DFT results

According to HSE06 (relaxed in HSE06), interstitial H in amorphous In-Ga oxide (In:Ga = 1:2) (180-atom sample no. 4, Fermi level at the conduction band minimum, against ½H2) (remark: a learned potential made the glass; not checked against measurements; includes a lasting rearrangement of the glass) has a formation energy E_f at the most favorable site for OH with two neighboring trapped electrons at charge -1 of -0.05 eV. At the DD-PBE0 level, interstitial H in amorphous In-Zn-O with an In/Zn atomic ratio of 1/3 (sample #6 (153 atoms), Fermi level at the CBM, relative to ½H2) (remark: a learned potential made the glass; not checked against measurements; includes a lasting rearrangement of the glass) shows a formation energy E_f at the most favorable site for OH with two neighboring trapped electrons at charge -1 of 0.62 eV. At the DFT-HSE06 level, interstitial H in amorphous In-Ga-Zn oxide (In:Ga:Zn = 1:3:6) (154-atom sample no. 4, Fermi level at the conduction band minimum, against ½H2) (remark: a learned potential made the glass; not checked against measurements) shows a ΔE_f of the most stable configuration among the sites, q = +1 of -0.74 eV and a most-stable-site formation energy (charge -1, only hydridic H counted at -1) of -0.35 eV. At the DFT-r2SCAN level, an O vacancy in amorphous InGaZnO4 of low density (5.24 g/cm³) (168-atom sample no. 1, Fermi level at the conduction band minimum, against ½O2) (remark: a learned potential made the glass; not checked against measurements) shows a ΔE_f of the most stable configuration among the sites, q = +2 of 2.41 eV and a ΔE_f of the most stable configuration among the sites, q = 0 of 2.60 eV. According to HSE06 (relaxed in HSE06), an O vacancy in amorphous In-Ga oxide (In:Ga = 2:1) (180-atom sample no. 5, Fermi level at the conduction band minimum, against ½O2) (remark: a learned potential made the glass; not checked against measurements) has a ΔE_f of the most stable configuration among the sites, q = 0 of 2.23 eV. At the HSE06 (relaxed in HSE06) level, interstitial H in amorphous In-Ga-O with an In/Ga atomic ratio of 3/1 (sample #6 (180 atoms), Fermi level at the CBM, relative to ½H2) (remark: a learned potential made the glass; not checked against measurements) shows a ΔE_f of the most stable configuration among the sites, q = +1 of -0.98 eV and a most-stable-site formation energy (charge -1, only hydridic H counted at -1) of 0.85 eV. According to DFT-HSE06, interstitial H in amorphous In-Zn oxide (In:Zn = 1:1) (162-atom sample no. 3, Fermi level at the conduction band minimum, against ½H2) (remark: a learned potential made the glass; not checked against measurements; includes a lasting rearrangement of the glass) has a formation energy E_f at the most favorable site for OH with two neighboring trapped electrons at charge -1 of 0.79 eV. According to DFT-r2SCAN, interstitial H in amorphous In-Ga-Zn-O with an In:Ga:Zn atomic ratio of 3:1:1 (sample #4 (168 atoms), Fermi level at the CBM, relative to ½H2) (remark: a learned potential made the glass; not checked against measurements) has a ΔE_f of the most stable configuration among the sites, q = +1 of -1.41 eV and a most-stable-site formation energy (charge -1, only hydridic H counted at -1) of 1.07 eV. According to HISS, an O vacancy in amorphous In-Ga-Zn oxide (In:Ga:Zn = 1:3:2) (168-atom sample no. 5, Fermi level at the conduction band minimum, against ½O2) (remark: a learned potential made the glass; not checked against measurements) has a ΔE_f of the most stable configuration among the sites, q = +2 of 3.85 eV and a ΔE_f of the most stable configuration among the sites, q = 0 of 3.19 eV. At the DFT-r2SCAN level, interstitial H in amorphous In-Zn-O with an In/Zn atomic ratio of 5/1 (sample #4 (174 atoms), Fermi level at the CBM, relative to ½H2) (remark: a learned potential made the glass; not checked against measurements; the trap may ionise in a larger cell; includes a lasting rearrangement of the glass) shows a formation energy E_f at the most favorable site for OH with two neighboring trapped electrons at charge -1 of 0.00 eV. According to DFT-r2SCAN, H_i in amorphous In2O3 (sample #6 (180 atoms), Fermi level at the CBM, relative to ½H2) (remark: a learned potential made the glass; not checked against measurements) has a ΔE_f of the most stable configuration among the sites, q = +1 of -1.85 eV and a most-stable-site formation energy (charge -1, only hydridic H counted at -1) of 1.01 eV. At the HSE06 (relaxed in HSE06) level, interstitial H in amorphous In-Ga-Zn-O with an In:Ga:Zn atomic ratio of 2:2:1 (sample #4 (168 atoms), Fermi level at the CBM, relative to ½H2) (remark: a learned potential made the glass; not checked against measurements; includes a lasting rearrangement of the glass) shows a formation energy E_f at the most favorable site for OH with two neighboring trapped electrons at charge -1 of -0.77 eV. At the HISS level, an O vacancy in amorphous Ga2O3 (180-atom sample no. 5, Fermi level at the conduction band minimum, against ½O2) (remark: a learned potential made the glass; not checked against measurements; corrected for the glass's own relaxation) shows a ΔE_f of the most stable configuration among the sites, q = +2 of 3.93 eV and a ΔE_f of the most stable configuration among the sites, q = 0 of 2.92 eV. At the DFT-r2SCAN level, oxygen vacancy in amorphous indium–gallium–zinc oxide (In:Ga:Zn atomic ratio 2:1:1) (sample #3 (171 atoms), Fermi level at the CBM, relative to ½O2) (remark: a learned potential made the glass; not checked against measurements) shows a ΔE_f of the most stable configuration among the sites, q = +2 of 1.63 eV and a ΔE_f of the most stable configuration among the sites, q = 0 of 2.63 eV. At the DFT-HSE06 level, interstitial H in amorphous In-Ga-Zn-O with an In:Ga:Zn atomic ratio of 1:1:4 (sample #2 (156 atoms), Fermi level at the CBM, relative to ½H2) (remark: a learned potential made the glass; not checked against measurements; includes a lasting rearrangement of the glass) shows a formation energy E_f at the most favorable site for OH with two neighboring trapped electrons at charge -1 of 0.32 eV. According to HISS, interstitial H in amorphous In-Ga-Zn-O with an In:Ga:Zn atomic ratio of 1:1:2 (sample #3 (162 atoms), Fermi level at the CBM, relative to ½H2) (remark: a learned potential made the glass; not checked against measurements; includes a lasting rearrangement of the glass) has a formation energy E_f at the most favorable site for OH with two neighboring trapped electrons at charge -1 of 0.28 eV.